Formula & Case & Method & Remark & Surface-normal component of the infrared intensity per cell [km/mol] \\
\hline
hydroxylated α-cristobalite SiO2(101) (single silanols, 4.9 OH/nm²) & band of the torsion of OH bonded to Si (one mode per cell) at the reacting site after the step Hf-O-H* + ZnEt2 → Hf-O-ZnEt* + C2H6 (earlier: HfCl4 binds at O-H and loses Cl as HCl, then H2O replaces the grafted group's Cl with OH, releasing HCl (three times)), cell covering 1.6 square nanometres & DFT-PBEsol & not checked against measurements; another conformer than in r2SCAN+rVV10; the product may have lower forms & 0.0 \\